First-principles data

Crystal, Symmetry, Functional, Result
Hf2CoAs, P2_1/m, r2SCAN, quadrupole coupling size (As) 9.94 MHz; highest NQR line (As) 5.09 MHz
CsKAsP2, Fmmm, r2SCAN+rVV10, quadrupole coupling size (K) 2.20 MHz; highest NQR line (K) 1.15 MHz; field gradient Vzz (As) -17.8 ×10²¹ V/m²; field gradient's asymmetry (As) 0.69; quadrupole coupling size (As) 134 MHz; highest NQR line (As) 71.8 MHz